First-principles data

BaZnBiH (space group P3m1) was studied in PET-OMat-S (machine-learned potential), where its cell volume per atom equals 25.3 Å3/atom.

orthorhombic Bi₂PbBa (space group Cmcm, No. 63) was studied in PET-MAD-S 1.6 (machine-learned potential), where its cell volume per atom equals 37.1 Å3/atom.

Within r2SCAN+D3(BJ), rhombohedral CGa₄Cl₆O (space group R3m, No. 160) (at 1 gigapascals) is found to have a cell volume per atom of 23.9 Å3/atom.

trigonal Al₂LuYO₆ (space group P-3m1, No. 164) was studied in GGA-PBEsol, where its cell volume per atom equals 11.5 Å3/atom.

monoclinic TiAlLaO₅ (space group C2/c, No. 15) (-3% biaxial strain parallel to (001)) was studied in HSE06 hybrid DFT, where its cell volume per atom equals 12.0 Å3/atom.

cubic Ru₇Ir (space group Fm-3m, No. 225) was studied in r2SCAN meta-GGA, where its cell volume per atom equals 13.7 Å3/atom.

rhombohedral ZnCuCoSr (space group R3m, No. 160) was studied in HSE06 hybrid DFT, where its cell volume per atom equals 22.1 Å3/atom.

tetragonal Pd₄Au₄Ge (space group I4/mmm, No. 139) was studied in r2SCAN meta-GGA, where its cell volume per atom equals 16.2 Å3/atom.

Within GGA-PBEsol, monoclinic GaIn₃NSb₃ (space group Pm, No. 6) is found to have a cell volume per atom of 27.1 Å3/atom.

monoclinic TiPt₂TeSe₅ (space group Cm, No. 8) was studied in WC, where its cell volume per atom equals 21.8 Å3/atom.

Within SevenNet-l3i5 (machine-learned potential), monoclinic copper(II) hexafluorozirconate (CuZrF₆) (space group P2₁/c, No. 14) is found to have a cell volume per atom of 14.8 Å3/atom.

tetragonal Hf₂GaRbO₆ (space group P4/mmm, No. 123) (+4.5% biaxial strain parallel to (110)) was studied in MACE-MPA-0+D3(BJ) (machine-learned potential), where its cell volume per atom equals 15.6 Å3/atom.